Simulation summary

The Va_As–O_As complex in zinc-blende gallium arsenide (net magnetization 1 μB (q = -1), 0 μB (q = -2), metastable geometry for q = -1) was studied in HSE06 + one-dimensional multiphonon theory (remark: one charge is never the lowest (negative U); the same atoms are lower as another defect; one vibration describes it poorly; such values missed their lab check badly, and real capture can be far faster), where its electron trapping cross-section at room temperature, direct multiphonon mechanism, trap charge -1 before capture equals 1.2e-16 cm², its electron trapping cross-section at 150 K, direct multiphonon mechanism, trap charge -1 before capture equals 2.6e-17 cm², its electron trapping cross-section at 450 K, direct multiphonon mechanism, trap charge -1 before capture equals 1.8e-16 cm², its C_n (300 K, direct multiphonon capture, defect charge q = -1 before capture) equals 5.6e-09 cm³/s and its E_a of the electron capture cross section around 300 K, defect initially in charge state -1 equals 0.03 eV.

A C atom (bonded to O and 3 C; one of 4 alike) of intact adsorbed Hf(OtBu)4 on clean Ru(0001) (at a coverage of 0.63/nm²) was studied in RPBE ΔSCF on r²SCAN+rVV10 geometries (remark: not checked against measurements), where its core-level C 1s binding-energy shift (relative to C bonded to O and 3 C in gaseous Hf(OtBu)4, after adding the adsorbate-free surface's work function) equals -0.33 eV.